Simulation summary

[DFT-PBE] Li2MgMnF6 [R3]: density = 3.12 g/cm³, energy above competing phases = 18 meV/atom, cohesive energy = 4.48 eV/atom
[r2SCAN+U] Ra2TiTcO6 [Amm2]: volume = 13.6 Å³ per atom
[DFT-PBE] Ta6W4Al5 [Cmmm]: volume = 16.4 Å³ per atom
[DFT-r2SCAN] fergusonite-type EuNbO4: bulk modulus = 136 GPa